First-principles data

With rev-vdW-DF2, we obtain for the reaction Ti(N(CH3)2)3(Cp)* → Ti(N(CH3)2)2(Cp)* + N(CH3)2* on Si-terminated C54-TiSi2(111) precovered with 8.8 Cl per nm² (surface cell area 1.82 nm²) (remark: this method missed its lab check on clean surfaces' barriers; the surface itself rearranges; the layer rearranges into a lower form than its reference; an adsorbed state may be short-lived; counts from the reactant's rearranged layer; the top may be too high, as its layer is in a higher form than the reactant's; may include a further rebuilding of the surface) an activation barrier from the adsorbed reactant of 0.92 eV. With r²SCAN+rVV10, we obtain for a surface O atom (bonded to Si, and to Si of the adsorbate; 0.4 Å below the adsorbate-free surface's top heavy atom) beside the adsorbed product of the step O-H* + SiHMe(OEt)2 → O-SiHMe(OEt)* + EtOH on amorphous SiO2 with 4.1 OH per nm² (coverage 0.69 per nm²) (remark: one small patch, and a learned potential made the glass; the surface is metastable, as it has a lower form; the product may have lower forms) a bond length O-Si of 1.61 Å and a bond length O-Si (to the adsorbate) of 1.64 Å. Calculations on layered hexagonal (held flat) AlN with Si on 6.25% of the cation sites and compensating vacancies on 2.08% of the cation sites (clamped to the wurtzite phase's (0001) plane at +2% biaxial strain, one quasi-random Al44Si3N48 cell) with r²SCAN+rVV10 (remark: not checked against measurements) yield an energy relative to the wurtzite film of 270.4 meV per formula unit. With r2SCAN, we obtain for an In atom (bonded to 6 O; 3.53 Å from the defect) at an O vacancy (charge 0; the missing O was bonded to 3 Ga; nearest metals Ga at 1.4 Å, Ga at 1.8 Å, Ga at 2.2 Å, Ga at 3.4 Å and Ga at 3.4 Å) in a-InGaO (In:Ga = 1:5) (remark: such values missed their lab check, which had only other elements; a learned potential made the glass) a quadrupole coupling C_Q of ¹¹⁵In of 238 MHz and a field-gradient asymmetry η of 0.84. Calculations on an O atom (bonded to 3 In; 3.41 Å from the defect) at an O vacancy holding one H (charge -1; as H on metal; the missing O was bonded to 2 In and 2 Zn; nearest metals Zn at 1.8 Å, Zn at 1.9 Å, In at 2.4 Å, In at 3.1 Å and Zn at 3.5 Å) in In-Ga-Zn oxide (amorphous, 2:1:3 metal atomic ratio) with HSE06 on r²SCAN geometries (remark: such values missed their lab check; a learned potential made the glass; the structure isn't a minimum in HSE06; it may ionize in a larger cell; metals trap two of the electrons, and in HSE06 such forms are almost never as stable as charge +1) yield a quadrupole coupling C_Q of ¹⁷O of 4.89 MHz. With optB88-vdW//rev-vdW-DF2, we obtain for the reaction Cu(P(CH3)3)(acac)* + H* → Cu(P(CH3)3)* + Hacac* on Al/Cu-terminated η2-CuAl(001) (axes b < c < a) (Hacac: acetylacetone (enol), acac: acetylacetonate) (remark: the same calculation in rev-vdW-DF2 missed its lab check; the path's real top is probably higher; only an estimate, as no saddle converged) an activation barrier from the separately adsorbed reactants of 1.63 eV. With RPBE, we obtain for a Ga dangling bond (backed by three N) near the interface of SiO2 on GaN(1-100) (0.7 Å into the GaN from interface 2, total charge 0, reaction: Ga• + HF → Ga-F + H) (remark: one path at one site in one model; an end point may not be fully relaxed; not checked against measurements) a reaction energy (final less initial state) of 1.19 eV. With HSE06 at r²SCAN's lattice, we obtain for C on As's site next to a vacancy of As in zinc-blende GaAs (F-43m) (charge 0, C1 symmetry, local vibrational mode: the 3rd highest of 3, mainly a stretch of Ga-C) a harmonic wavenumber (64-site cell, one k-point) of 519 cm-1. With transition-state theory on RPBE with r²SCAN+rVV10's prefactor, we obtain for an isolated V adatom on Cu(110) (remark: the same calculation in r2SCAN+rVV10 missed its lab check on barriers; the adatom is metastable, as it's lower once it enters or rearranges the surface) a rate per path of hopping in the easiest direction (25 °C) of 4.9e+09 s⁻¹, a rate per path of hopping in the easiest direction (100 °C) of 1.7e+10 s⁻¹ and a rate per path of hopping in the easiest direction (250 °C) of 6.9e+10 s⁻¹. Calculations on a bilayer of WSSe (Se-W-S from the bottom) on WSSe (S-W-Se from the bottom) sliding from AbA BcB to AbA CaC stacking (under a vertical pressure of 4 GPa, sites lettered from the bottom, anions in capitals) with HSE06-D3(BJ) on r²SCAN+rVV10 geometries (remark: not checked against measurements) yield a change in the electrostatic potential step (vacuum above minus below) of 149.5 mV and a switchable 2D polarization (half the magnitude of the change in the vertical dipole per area) of 0.662 pC/m. With PBEsol ΔSCF on r²SCAN+rVV10 geometries, we obtain for a C atom (in C2H5; bonded to 3 H and C, and to W of the surface; one of 2 alike) of the adsorbed product of the step ZnEt* → Zn* + Et* (earlier: ZnEt2 dissociates at its bond to Et) on uncovered (110) face of tungsten (θ = 0.88 nm⁻²) (remark: its lab check passed, but had no case like this; the product may have lower forms) a core-level C 1s binding energy (from the Fermi level, calibrated to one measured line) of 285.11 eV. Calculations on polar orthorhombic (Pca21) ZrO2 with Sn on 6.25% of the cation sites ((111) film at 0% biaxial strain, one quasi-random Zr30Sn2O64 cell, uniform polarization reversal through the tetragonal structure) with r²SCAN+rVV10 (remark: not checked against measurements) yield a switching barrier of 39.4 meV per formula unit, an energy of the reversed state relative to the start, with the dopants left in place of 1.0 meV per formula unit, a spontaneous polarization (half the charge switched along c) of 51.7 μC/cm² and a spontaneous polarization (normal to the film) of 30.2 μC/cm².